Simulation summary

Within DFT-HSE06, V_S–F_S vacancy–substitution complex, coplanar, in isolated monolayer 2H-MoS$_{2}$ (remark: not checked against measurements) is found to have a charge-neutral formation energy with respect to F$_{2}$ gas and α-sulfur of 2.25 eV.
Ti atom occupying the N lattice site of a freestanding h-BN single layer was studied in r²SCAN+rVV10 (remark: the same atoms are lower as another defect; depends on the cell's size; not checked against measurements), where its formation energy when neutral (from hcp Ti and N2 gas) equals 10.04 eV.
Within r²SCAN+rVV10, In adatom on free-standing monolayer 2H-MoTe$_{2}$ (remark: not checked against measurements) is found to have a ΔH$_{f}$ (neutral, Δμ_In = 0, bulk In reference) of 1.31 eV.
the cross-layer F_SeV_Se complex in suspended monolayer 2H-WSe$_{2}$ was studied in DFT-HSE06 (remark: a lower bound, as the guest's own compounds aren't counted; not checked against measurements), where its neutral dopant formation energy in W-rich conditions with F$_{2}$(g) as the F reference equals 0.54 eV and its neutral dopant formation energy in Se-rich conditions with F$_{2}$(g) as the F reference equals 2.48 eV.
Ta on Mo's site in free-standing monolayer 2H-MoSe2 was studied in r²SCAN+rVV10 (remark: a lower bound, as the guest's own compounds aren't counted; not checked against measurements), where its E^f(q = 0) at the Mo-rich limit, Ta chemical potential set by bulk bcc Ta equals -0.30 eV and its E^f(q = 0) at the Se-rich limit, Ta chemical potential set by bulk bcc Ta equals -2.34 eV.
Within rev-vdW-DF2, an adatom of Sn on free-standing monolayer 1T-SnS2 (remark: depends on the cell's size; not checked against measurements) is found to have a formation energy of the neutral defect relative to α-Sn of 0.20 eV, a formation energy of the neutral defect under Sn-rich conditions of 0.20 eV and a formation energy of the neutral defect under S-rich conditions of 1.31 eV.
Y substitutional at the S site of freestanding single-layer 2H-WS$_{2}$ was studied in r²SCAN+rVV10 (remark: not checked against measurements), where its formation energy when neutral (from hcp Y and α-S) equals 1.92 eV.
Within r²SCAN+rVV10, the Au-adatom defect on free-standing monolayer GeS in the puckered phase (remark: not checked against measurements) is found to have an E$_{f}$(q = 0), μ_Au = μ(fcc Au) of 1.88 eV.
Within DFT-HSE06, copper adatom on free-standing single-layer 1T-HfS$_{2}$ (remark: depends on the cell's size; not checked against measurements) is found to have an E$_{f}$(q = 0), μ_Cu = μ(fcc Cu) of 1.08 eV.